Computed values

1. rhombohedral Pb4GeSeTe4(11-20) surface (R3m), film thickness 8.8 Å: PBE (remark: doubtful: it includes the strain energy of another functional's geometry) surface energy 0.2 J/m2
2. zinc-blende AlP (F-43m), (110) surface, 13.5 Å film: PBE surface energy 0.9 J/m2
3. dhcp Co (P63/mmc), (10-10) surface, 8.6 Å film: RPBE (remark: doubtful: it includes the strain energy of another functional's geometry) surface energy 2.1 J/m2 [observed: Co (Fm-3m): mean surface energy 2.282 J/m² (high temperature, near melting point)]
4. β-Ga2O3 (C2/m), (100) surface, 17.9 Å film: PBEsol+D3 (remark: doubtful: it includes the strain energy of another functional's geometry) surface energy 0.9 J/m2
5. tetragonal RuCuAl2(110) surface (P4/mmm), film thickness 6.4 Å: MACE-MPA-0 (machine-learned potential) surface energy 1.6 J/m2
6. tetragonal Ga3P2As(100) surface (I-4m2), film thickness 5.8 Å: PBEsol surface energy 0.9 J/m2
7. cubic Mn(111) surface (Fm-3m), film thickness 18.2 Å: RPBE (remark: doubtful: it includes the strain energy of another functional's geometry) surface energy 2.6 J/m2
8. orthorhombic ZnGeN2 (Pna21), (100) surface, 13.6 Å film: PBE (remark: doubtful: it includes the strain energy of another functional's geometry) surface energy 1.8 J/m2
9. trigonal KPtS6I(11-20) surface (P312), film thickness 9.2 Å: LDA (remark: doubtful: it includes the strain energy of another functional's geometry) surface energy 0.2 J/m2
10. monoclinic TaNb3V2C6(100) surface (C2/m), film thickness 9.2 Å: vdW-DF-C09 (remark: doubtful: it includes the strain energy of another functional's geometry) surface energy 3.5 J/m2
11. orthorhombic TiVSi4(110) surface (F222), film thickness 6.0 Å: PBEsol surface energy 2.6 J/m2
12. B2 NiMn (Pm-3m), (110) surface, 12.2 Å film: revPBE (remark: doubtful: it includes the strain energy of another functional's geometry) surface energy 1.8 J/m2